B3LYP-D4/C-PCM with 12 explicit outer waters run on [SnF(OH)₃(H₂O)₂] (solvent: water), octahedral structure, 2S + 1 = 1 finished: mean Sn–F bond distance = 2.012 angstrom, mean Sn–O(hydroxo) distance = 2.041 angstrom, ⟨r(Sn–OH2)⟩ = 2.198 angstrom, n_HB donated to outer-shell waters = 7, number of hydrogen bonds accepted from outer-sphere water molecules = 6
B3LYP-D4/C-PCM with 12 explicit outer waters run on [SnF₂(OH)₃(H₂O)]⁻ anion in water, octahedral structure, 2S + 1 = 1 finished: mean Sn–F bond distance = 2.056 angstrom, mean Sn–O(hydroxo) distance = 2.037 angstrom, ⟨r(Sn–OH2)⟩ = 2.196 angstrom, n_HB donated to outer-shell waters = 5, number of hydrogen bonds accepted from outer-sphere water molecules = 8
B3LYP-D4/C-PCM with 12 explicit outer waters run on [SnF₄]²⁻ dianion in the aqueous phase, seesaw-shaped, spin multiplicity 1 finished: mean Sn–F bond distance = 2.210 angstrom, n_HB donated to outer-shell waters = 0.00, number of hydrogen bonds accepted from outer-sphere water molecules = 7
B3LYP-D4/C-PCM with 12 explicit outer waters run on aqueous [SnF3(OH)2(H2O)]⁻, octahedral, singlet finished: mean Sn–F bond distance = 2.036 angstrom, mean Sn–O(hydroxo) distance = 2.024 angstrom, ⟨r(Sn–OH2)⟩ = 2.160 angstrom, n_HB donated to outer-shell waters = 4, number of hydrogen bonds accepted from outer-sphere water molecules = 8